DFT results

Q: What does hybrid DFT (HSE06) give for a pair made of an O interstitial defect and In on a lattice site in c-silicon (net spin 1 μB at charge 0 and 0 μB at charge -1) (remark: the pair isn't bound at some charges)?
A: The (-/0) level relative to the valence band maximum is 0.35 eV and the (-/0) level's depth below the conduction band minimum is 0.79 eV.

Q: What does hybrid DFT (HSE06) give for a pair made of the Al vacancy and Mg incorporated on the Al sublattice in 2H-aluminum nitride (net spin 3 μB at charge -1 and 2 μB at charge -2) (remark: the spin is unsure; the pair isn't bound at some charges)?
A: The (2-/-) level relative to the valence band maximum is 2.27 eV and the (2-/-) level's depth below the conduction band minimum is 3.32 eV.

Q: What does hybrid DFT (HSE06) give for a C interstitial defect in α-alumina (R-3c, #167) (in its lowest form at each charge) (remark: a doubtful state; not checked against measurements)?
A: The (-/0) level relative to the valence band maximum is 4.90 eV, the pressure derivative of the (0/-1) level position above the valence-band maximum is 7 meV/GPa and the pressure coefficient of EC − ε(0/-1) is 44 meV/GPa.

Task: estimate the r²SCAN with HSE06 band edges result for interstitial Pt in ferroelectric LiNbO3 (R3c) (remark: a lower state may be missing; spin-orbit coupling matters here, and is left out; less sure for a partly filled d or f shell; the host's gap is unsure; the guest may have taken a host atom's site).
Answer: (0/2+) level relative to the valence band maximum 3.28 eV, (0/2+) level's depth below the conduction band minimum 1.75 eV, (2-/0) level relative to the valence band maximum 4.30 eV and (2-/0) level's depth below the conduction band minimum 0.73 eV